First-principles data

Compound; Symmetry; Method; Remark; Result
V4C3; R-3m; r2SCAN; -; "imaginary part of the dielectric constant due to interband transitions at 3 eV 18; imaginary part of the dielectric constant due to interband transitions at 5 eV 12"
CdCuDy; P-62m; r2SCAN; -; "shear elastic modulus 32.8 GPa; Young's modulus 86.6 GPa; Poisson coefficient 0.32; ρ 9.16 g/cc; bulk modulus 80.4 GPa; universal anisotropy index A^U 1.0"
Ti2ZrPb3O9; Pmm2; r2SCAN; -; "Ti quadrupolar coupling magnitude 19.8 MHz; position of the highest-frequency peak in the titanium NQR spectrum 4.23 MHz"
FeCr3Ta2; R-3m; r2SCAN; metallic, and in good metals electrons carry most of the heat; "ratio of bulk modulus to shear modulus 2.61; longitudinal elastic wave velocity (vl) 5.48 km/s; S-wave velocity VS 2.76 km/s; average sound velocity 3.09 km/s; ΘD 386 K; κ_min 1.1 W/m·K"
PaCoBa2O6; Fm-3m; r2SCAN+U shifted to the HSE06 gap; -; "static index of refraction (electronic only) 2.20; high-frequency relative permittivity 4.84; real refractive index (589 nm) 2.27; Vd 23; lowest photon energy with direct absorption coefficient α_dir ≥ 1 μm⁻¹ 4.46 eV; calculated offset of the absorption onset above the band gap 0.06 eV"
BiCoSb; Pmn21; r2SCAN; -; bulk modulus B0 96 GPa
Zn3CaGe2; C2/m; HSE06; -; calculated bandgap 0.00 eV
Zn4PdHf; P6/mmm; r2SCAN; -; "unscreened Drude plasma energy 4.79 eV; minimum unscreened plasma energy over polarizations 4.49 eV; lowest plasmon energy 14.38 eV; quasi-static Q_LSPR (−ε1/ε2) at 633 nm 0.10; solar energy absorption of an opaque layer 41 %; fraction of daylight transmitted by a 10-nm-thick film 30 %"
Rb4P2S6; P21/c; r2SCAN+rVV10; -; "mean Bader charge on rubidium atoms 0.83 e; mean Bader charge on phosphorus atoms 1.34 e; mean Bader charge on sulfur atoms -1.00 e"
C8H12MnN10O2; Cc; r2SCAN+rVV10; -; "minimum N–H interatomic distance 1.04 Å; minimum C–H interatomic distance 1.09 Å; minimum C–O interatomic distance 1.24 Å; closest N–N contact distance 1.29 Å; minimum C–N interatomic distance 1.33 Å; minimum Mn–N interatomic distance 2.18 Å"
Cu2Ni; Cm; r2SCAN; -; electronic DOS at the Fermi energy 0.53 per eV per atom
CuRhY2; Amm2; r2SCAN; -; "N_4d(EF) of Y in states/(eV·Y atom) 0.90; N_4d(EF) of Rh in states/(eV·Rh atom) 0.28; N_3d(EF) of Cu in states/(eV·Cu atom) 0.077"
Tl2DyBiSe4; P2/m; r2SCAN+rVV10; -; "bismuth 6p occupation number per atom 2.3; selenium 4p occupation number per atom 4.6; occupied Se 4p band centre relative to the VBM -2.56 eV"
La3Al2Ge4; C2/m; r2SCAN; -; "C11 115 GPa; C12 68.9 GPa; C13 24.5 GPa; C22 110 GPa; C23 57.2 GPa; C33 121 GPa"
Pu3NpBa4O12; R-3; r2SCAN+U; -; "average QTAIM atomic volume of Ba 24.4 Å^3; average QTAIM atomic volume of Np 16.1 Å^3; average QTAIM atomic volume of Pu 15.8 Å^3; average QTAIM atomic volume of O 15.1 Å^3"
FeAgZn2; P4/mmm; r2SCAN; -; "N_3d(EF) of Fe in states/(eV·Fe atom) 0.78; N_4d(EF) of Ag in states/(eV·Ag atom) 0.035; N_3d(EF) of Zn in states/(eV·Zn atom) 0.008"
AuRh3La2Ge4; P-4m2; r2SCAN; -; "Vzz at the La nucleus 3.68 ×10²¹ V/m²; EFG asymmetry parameter η at the La site 0.46; La quadrupolar coupling magnitude 18.3 MHz; position of the highest-frequency peak in the lanthanum NQR spectrum 3.85 MHz"
SnPb5Cl12; C2/m; r2SCAN+rVV10; -; formation energy per atom -1.33 eV atom⁻¹
SnZn2Ag5; I4/mmm; r2SCAN; -; "CIELAB lightness L* 88; CIELAB a* (+ red, − green) 5; CIELAB b* 5; C*ab 7"
MnLaO3; P63/mmc; r2SCAN+U; -; "N_5d(EF) of La in states/(eV·La atom) 0.001; N_4f(EF) of La in states/(eV·La atom) 0.00; N_3d(EF) of Mn in states/(eV·Mn atom) 0.026; N_2p(EF) of O in states/(eV·O atom) 0.019"
SnMnF4; C2/c; r2SCAN+U; -; "C44 24.6 GPa; C55 25.9 GPa; C66 21.6 GPa; C15 -0.1 GPa; C25 -1.7 GPa; C35 -6.4 GPa"
PbNaCsS2; C2/m; r2SCAN+rVV10; -; "cesium 5p occupation number per atom 6.0; occupied Cs 5p band centre relative to the VBM -8.43 eV; lead 6s occupation number per atom 1.9; occupied Pb 6s band centre relative to the VBM -6.87 eV; lead 6p occupation number per atom 1.7; sulfur 3p occupation number per atom 5.0"
CuLa8Si2; C2/m; r2SCAN; -; "CIELAB lightness L* 81; CIELAB a* (+ red, − green) 0.00; CIELAB b* 2; C*ab 3"
PaLiNSe; R-3m; r2SCAN; -; magnetic moment per atom 0.00 μB/atom